Calculated properties

MgAg<sub>6</sub>Al [P4/mmm, No. 123], neutral V<sub>Ag</sub> (site 1 of 2), supercell size: 32 atoms by HISS -> density of states within about 0.4 eV of the Fermi level 0.248 states/eV per atom
KLaGeSe<sub>4</sub> [P2<sub>1</sub>, No. 4], neutral V<sub>La</sub>, vs. pure elements, 28 atoms/cell by PET-MAD-S 1.6+D3(BJ) (machine-learned potential) -> defect formation energy 8.14 eV